DFT results

With PBE, we obtain for PdAg2 (100) in #12 (6.9 Å thick film) a density of states within about 0.2 eV of the Fermi level of 0.373 states/eV per atom.
Calculations on GeSi2 (001) in #12 (10.1-Å-thick slab passivated with hydrogen) with HSE06@PBE yield an ionization potential of 5.27 eV.
With PBEsol, we obtain for CsCl-type VFe (110) (6.0 Å thick film) (remark: doubtful) a largest spin moment on one atom of 0.670 μB.
With LDA, we obtain for Ca2NI (11-20) in #166 (3.8 Å thick film) a surface energy of 0.54 J/m2.
Calculations on Sn2GeSi3N8 in Pm with PBE yield a lattice constant a of 8.103 Å, a lattice constant b of 3.112 Å and a lattice constant c of 8.178 Å.
With RPBE, we obtain for ordered Sn0.25Ge0.25Si0.5O2 in #6 a hole mass (harmonic mean over directions) of 1.421 m_e.
Calculations on ordered AlP0.4As0.4Sb0.2 in #44 with r2SCAN yield a lattice constant a of 4.028 Å, a lattice constant b of 4.029 Å and a lattice constant c of 28.43 Å.
Experiment gives LiNbO3 (R3c) a formation enthalpy of -1338 kJ/mol. Calculations on LiNbO3 in C2/c with PBEsol yield a formation energy of -2.61 eV/atom.
Calculations on a slab model of the (010) surface of FeB4 (iron tetraboride) (~8 Å thick, outermost B replaced by P) with PBE yield a density of states within about 0.2 eV of the Fermi level of 0.363 states/eV per atom, a spin polarisation near the Fermi level of -17.05 % and a largest spin moment on one atom of 0.856 μB.
With LDA, we obtain for a two-dimensional structure of BN (boron nitride) in #42 (3 monolayers) a hole mass (harmonic mean over directions) of 0.675 m_e.
Calculations on a neutral Si vacancy (next to 1 Mo, 5 Si and 4 W) in W2MoGeSi5 in Cm (27-atom cell, from the pure elements) with r2SCAN yield a formation energy of 2.87 eV.
With rev-vdW-DF2, we obtain for Al on the Sn site in MoSnSi in #153 (1 out of 9) (remark: doubtful: it includes the strain energy of another functional's geometry) a substitution energy of -1.81 eV.